We ran rev-vdW-DF2 on CH₃C surface species on a TaSi₂(101̄2) slab with silicon termination (remark: this method missed its lab check) and found that its reaction energy of formation from gaseous CH₄ and gaseous H₂ is 1.31 eV.
When substitutional defect Sb_Sn in an unsupported SnO sheet one monolayer thick is calculated with HSE (remark: such sites, shapes and spins missed their lab check), the net spin polarization N_↑ − N_↓ in the -1 charge state is 0.0 Bohr magnetons, the d(Sb–O) to the nearest neighbour at q = -1 is 2.04 Å, the Bader net charge on antimony in charge state -1 is 0.95 e, the net spin polarization N_↑ − N_↓ in the -2 charge state is 1 Bohr magnetons, the d(Sb–O) to the nearest neighbour at q = -2 is 2.03 Å and the Bader net charge on antimony in charge state -2 is 0.30 e.
We ran RPBE//rev-vdW-DF2 on transfer of one H atom from adsorbed cyclo[CH₂CH₂CH₂CH₂CHCH] to the surface, giving cyclo[CH₂CH₂CH₂CHCHCH]*, on the aluminum-terminated (110) facet of Al₃Ti (remark: the reactant is unbound in this method, so this means little) and found that its activation barrier relative to the adsorbed reactant is 1.39 eV.
We ran rev-vdW-DF2 on the reaction Zr(CH3)(Cp)* → Zr(CH3)* + (Cp)* on Si-terminated ZrSi2(021) (axes c < a < b) and found that its breaking Zr-C bond distance at the TS is 2.74 Å, its magnitude of the imaginary frequency at the transition state in the rigid-slab approximation is 19 cm^-1, its Q_ads^TS (Bader, net) is 0.51 e and its change in forward activation energy on including zero-point energy is -0.11 eV.
When an Al atom (in C2H8AlHfO3; bonded to 2 O and 2 C) of the adsorbed product of the step Hf-O-H* + AlMe3 → Hf-O-AlMe2* + CH4 (earlier: HfCl4 binds at O-H and loses Cl as HCl, then H2O replaces the grafted group's Cl with OH, releasing HCl (three times)) on α-cristobalite SiO₂(101) surface with 4.9 single silanol groups per nm² (at a coverage of 0.61/nm²) is calculated with PBEsol ΔSCF on r²SCAN+rVV10 geometries (remark: its lab check passed, but had no case like this; its calibration, in a metal, may not carry over; the product may have lower forms), the Al 2p3/2 core-electron binding energy (CEBE) from the adsorbate-free substrate's vacuum level on a scale anchored to one measured line is 78.74 eV.
We ran r²SCAN-D4/SMD//B3LYP-D4 on the aqueous cleavage of the Si-Si bond of Si(SiH3)(CH3)(OH)-SiH3 (a cluster model of silicon with carbon) by HF (3 extra explicit H2O, [etchant] = 1 M, direct, adduct-free alternative to the lowest pathway found) (remark: this method missed its lab check) and found that its Gibbs free energy barrier at 25 °C (largest rise from the reactants or any preceding minimum) is 91.9 kJ/mol.
When the reaction Rh* + 2 HCl(g) + 3 CO(g) → RhCl2(CO)3(g) + H2(g) at the added Rh atom (originally bonded to 3 Rh) on adatom-bearing Rh(111) (cell area 1.55 nm²) is calculated with rev-vdW-DF2//r²SCAN+rVV10 (remark: not checked against measurements; its electronic state is in doubt; r2SCAN+rVV10's magnetism here may be an artefact), the ΔE_overall per atom removed is -2.63 eV.
We ran ωB97M-V//r²SCAN+rVV10 on SiH₂Cl₂ adsorbed on the clean α-Al₂O₃(0001) surface (coverage 0.73 per nm², reacted: split into SiH2 (on O) and 2 × Cl (on Al), 2 Si-Cl bonds opened) (remark: not checked against measurements; other products may be lower) and found that its reaction energy for chemisorption from the gas, with reaction at the surface (negative = exothermic) is -3.16 eV.
We ran r²SCAN+rVV10 on 180° domain wall on (010) in ferroelectric orthorhombic Pca2_1 Hf₀.₅Zr₀.₅O₂ with C substituted for Hf at the wall (wall: locally Pbca with tetragonal pattern reversed and polar layers in register, cation order: alternating planes along c, charge: 0, defect position: (0, 0, 0) in nonpolar parent cell, wall area per defect: 53 Å², wall motion: O crosses cation plane) (remark: not checked against measurements) and found that its energy barrier for the domain wall to step through the defect in the easier direction is 2.699 eV, its activation energy of the single wall step that crosses the defect, taken in the harder direction is 2.718 eV, its overall migration barrier of the domain wall past the defect in the easier direction is 2.763 eV, its overall activation energy for the domain wall to cross the defect, harder direction is 2.768 eV and its DW migration barrier, defect-free, same wall area is 0.743 eV.
We ran optB88-vdW//r²SCAN+rVV10 on the reaction [S]* + Mo(CO)6 → [S]Mo(CO)5* + CO at a full inhibitor layer of benzenethiol (bound by PhSH → C6H5* + S* + ½ H2; 2.0 per nm²) on clean (110) surface of molybdenum (supercell area of 1.54 nm²) (remark: not checked against measurements) and found that its reaction energy to the adsorbed products, relative to the separated reactants is -1.25 eV and its reaction energy to the fully separated products, referenced to the separated reactants is 0.04 eV.
We ran HSE06 on r²SCAN+rVV10 geometries on HfO₂:Sr (3.12 cat%) in the monoclinic P21/c phase with compensating V_O on 1.56% of sites (Hf₃₁SrO₆₃ SQS supercell, one configuration, matched to the polar phase's (001) plane at -1% biaxial strain, own lowest-energy orientation) (remark: not checked against measurements) and found that its calculated band gap Eg (counting any defect levels) is 5.48 eV.
We ran B2GP-PLYP-D3(BJ)//ωB97X-D3(BJ) on the gas-phase dissociative electron attachment e⁻ + C5F10O → CF3C(O)C(CF3)2 + F⁻ (parent molecule: perfluoro(3-methyl-2-butanone)) (remark: not checked against measurements) and found that its thermodynamic threshold energy at 0 K is 1.03 eV.